ZnMgO2 (space group P3m1, no. 156), P3m1 configuration, 50% heteroatomic pairs | SevenNet-l3i5 (machine-learned potential) | cell volume per atom: 12.3 Å³ per atom
FeLiP (space group P4/nmm, no. 129), under uniaxial strain of +3% in the [001] direction, other dimensions fixed | PET-MAD-S 1.6 (machine-learned potential) | strain energy: 3.934 meV per atom | stress along the uniaxial loading direction (positive for tension): 2.611 GPa
titanium dioxide-II (space group Pbcn, no. 60) | r²SCAN (remark: without LO-TO splitting) | ω_max(Γ): 817 cm⁻¹; vs lab value: TiO2 (rutile, P42/mnm): highest zone-centre phonon 826 cm⁻¹ (single crystal, B2g mode)
HfSTe (space group P3m1) | PBE+D3(BJ) | density of states N(E) averaged over approximately E_F ± 0.2 eV: 0.227 states/eV per atom | Fermi-surface average of v_F: 3.901 10⁵ m/s | isotropically averaged Drude plasma energy: 1.963 eV | ω_p (basal plane): 2.359 eV | bulk resistivity × MFP, directional mean: 55.24 10⁻¹⁶ Ω m² | ρλ figure of merit for basal-plane transport: 39.54 10⁻¹⁶ Ω m²
TiN (titanium nitride), under biaxial strain of +1% in the (110) plane | MEAM (force field) | strain energy: 3.362 meV per atom | avg. in-plane stress (+ = tension): 5.565 GPa
ZrO2 (zirconia) (space group Pbcn, no. 60) | GGA-PBEsol | ⟨ε_∞⟩: 5.174 | zero-frequency electronic refractive index (directional average): 2.275; vs lab value: ZrO2 (phase not stated): electronic permittivity 4.8 (refractive index squared), refractive index 2.19
CdZnSe2 (space group R3m) | PET-OMat-S (machine-learned potential) | relative total energy (P-4m2 phase taken as zero): 10.86 meV per atom
SbTaSe4 (space group P-6m2), -3% biaxial strain in the (0001) plane | rev-vdW-DF2 | density of states N(E) averaged over approximately E_F ± 0.2 eV: 0.665 states/eV per atom | strain energy: 21.53 meV per atom | avg. in-plane stress (+ = tension): -4.713 GPa
InB2N3 (space group Cmc2_1, no. 36), under biaxial strain of -1.5% in the (100) plane | r²SCAN | cell volume per atom: 8.1 Å³ per atom
SnCs2SiO4 (space group P-3m1, no. 164), lattice fixed to that of Cs2PbSiO4 | GGA-PBEsol | density of states N(E) averaged over approximately E_F ± 0.2 eV: 0.374 states/eV per atom
SnSi3Ge4 (space group P3m1), +3% shear strain between [0001] and [1-100] | r²SCAN | density of states N(E) averaged over approximately E_F ± 0.2 eV: 0.064 states/eV per atom | strain energy: 2.857 meV per atom | τ: 1.317 GPa
Ga3AlN4 (space group P3m1) | r²SCAN (remark: without LO-TO splitting) | ω_max(Γ): 781 cm⁻¹
InGaLi2O4 (space group C2/m, no. 12) | PET-OMat-S (machine-learned potential) | bulk modulus: 101 GPa
PtSc5Sb3 (space group P6_3/mcm, no. 193), under biaxial strain of +3% in the (0001) plane | GGA-PBE | a-axis length: 8.983 Å | c-axis length: 5.852 Å | crystal density: 6.376 g/cm3 | avg. NN distance r_NN: 2.908 Å | d_min(Sc–first shell): 2.764 Å | distance from Sc to its farthest first-shell neighbor: 3.145 Å
W (tungsten) | LDA (VWN)+SOC | density of states N(E) averaged over approximately E_F ± 0.2 eV: 0.452 states/eV per atom | Fermi-surface average of v_F: 7.945 10⁵ m/s
CoNi3Ge2Si2 (space group Pm) | SevenNet-l3i5 (machine-learned potential) | modulus of rigidity (Hill average): 45.40 GPa | Young's modulus (Voigt–Reuss–Hill average): 124.5 GPa